Calculated properties

According to transition-state theory on optB88-vdW//r2SCAN+rVV10, the reaction Ru(EtCp)(dmpd) → Ru(EtCp)* + dmpd* (Ru(EtCp)(dmpd) = (2,4-dimethylpentadienyl)(ethylcyclopentadienyl)ruthenium) at a full inhibitor layer of bis(dimethylamino)dimethylsilane (bound by SiMe2(NMe2)2 → SiC4H12N* + C2H6N*; 1.1 per nm²), less one molecule per cell, on bare TiN(100) surface (at a gas pressure of 10 Pa, in a 1.78 nm² simulation cell) (remark: not checked against measurements; from a constrained structure, not a true saddle; with estimated vibrations) has a log10 of the reverse rate constant in s⁻¹ (250 °C) of -11.8 and a log10 of the reaction probability per collision (250 °C) of -16.9.
According to transition-state theory on rev-vdW-DF2//r2SCAN+rVV10, the reaction Mo(cht)(CO)3 → Mo(cht)(CO)2* + CO* (Mo(cht)(CO)3 = tricarbonyl(cycloheptatriene)molybdenum) at a full inhibitor layer of 3-hexyne (bound by hexyne → C6H9* + ½ H2; 3.4 per nm²) on bare W(110) (1.48 nm² cell, gas at 10 Pa) (remark: not checked against measurements; a product has no bond to the surface, and might desorb; an unconfirmed saddle; with estimated vibrations) has a log10 of the reverse rate constant in s⁻¹ (250 °C) of 11.3.